First-principles data

When orthorhombic AgSn2Sr in Cmcm is calculated with r²SCAN (remark: elastically unstable), the elastic constant C11 is 82.6 GPa, the elastic constant C12 is 27.1 GPa, the elastic constant C13 is 44.5 GPa, the elastic constant C22 is 76.6 GPa, the elastic constant C23 is 16.4 GPa and the elastic constant C33 is 82.8 GPa.

We ran r²SCAN on trigonal CTaV in P3m1 and found that its calculated band gap is 0.00 eV.